SrBrI [C2/m] by r2SCAN+rVV10 => volume per atom 41.3 Å3/atom
zinc-blende BeSe [F-43m], +2.4% biaxial strain in the (111) plane by hybrid DFT (HSE06) => frequency of the lowest Γ-point optical mode (negative values denote imaginary frequencies) 474.6 cm-1
YRhC2 [Amm2] by MACE-MPA-0 (machine-learned potential) => formation energy from the elements -0.40 eV atom⁻¹
LaPtSbO6 [P312, #149], +1.6% equibiaxial strain in (0001) by DFT-LDA => volume per atom 13.5 Å3/atom
AuIn3 [Pmm2, #25] by PET-MAD-S 1.6 (machine-learned potential) (remark: without LO-TO splitting) => highest optical phonon frequency at Γ 131 cm-1
Ba4Nb2O9 [P6_3/m, #176] by DFT (r2SCAN) (remark: without LO-TO splitting) => highest optical phonon frequency at Γ 793 cm-1
TiPtCu4 [F-43m, #216], +4.5% [110]/[001] shear strain by DFT (r2SCAN) => frequency of the lowest Γ-point optical mode (negative values denote imaginary frequencies) 69.26 cm-1
Ta2W2Nb [I4mm, #107] by hybrid DFT (HSE06) => formation energy from the elements -0.07 eV atom⁻¹
Mg2Be3STe4 [R3m, #160] by DFT (PBEsol) => volume per atom 24.4 Å3/atom
ZrN [P-62m, #189] by LAK => computed E_gap 0.00 eV; vs measured: ZrN (NaCl type, Fm-3m): band gap = 0 eV (a metal, no gap)
NaBO2 [C2/c, #15] by AFQMC => cohesive energy 5.536 eV atom⁻¹
GeSi5 [I-4m2, #119], uniaxial [110] strain of -2% by DFT (r2SCAN) => a-axis length 3.844 Å, cell length c 16.50 Å, calculated density 2.903 g/cc, average nearest-neighbour interatomic distance 2.357 Å, shortest Ge–neighbor distance in the first coordination shell 2.384 Å, longest Ge–neighbour distance in the first coordination sphere 2.384 Å